Task: estimate the HSE06-D3(BJ)//r²SCAN+rVV10 result for the etch step (*Si)3SiCl + MeOH(g) → (*Si)3Si(OCH3) + HCl(g) (MeOH replacing Cl) on Cl/Si(111) at a coverage of one Cl on every top-layer Si atom (in-plane cell area of 1.15 nm²) (remark: its k-points omit Γ, so the gap may be too wide).
Answer: calculated thin-slab bandgap (before the etch step, surface states included) 1.76 eV, slab valence band maximum (VBM) including surface states, relative to vacuum, before reaction -6.33 eV, lowest unoccupied orbital energy of the initial slab on the absolute vacuum scale -4.57 eV, calculated E$_g$ of the thin slab at the TS, surface states included 1.77 eV, calculated band gap E$_g$ of the thin slab after reaction (surface states included, any gas-phase product removed) 1.76 eV and slab HOMO energy vs. vacuum after reaction, with any gas-phase product removed -6.08 eV

Task: estimate the HSE06-D3(BJ)//r²SCAN+rVV10 result for the etch step (*O)3Si(CH3) + HCl(g) → (*O)3SiCl + CH4(g) (HCl replacing CH3) on α-cristobalite SiO2(101) with 4.9 Si-CH3 per nm² (1.63 nm² cell).
Answer: calculated thin-slab bandgap (before the etch step, surface states included) 7.36 eV, slab valence band maximum (VBM) including surface states, relative to vacuum, before reaction -8.14 eV, lowest unoccupied orbital energy of the initial slab on the absolute vacuum scale -0.78 eV, calculated E$_g$ of the thin slab at the TS, surface states included 5.96 eV, calculated band gap E$_g$ of the thin slab after reaction (surface states included, any gas-phase product removed) 7.49 eV and slab HOMO energy vs. vacuum after reaction, with any gas-phase product removed -8.32 eV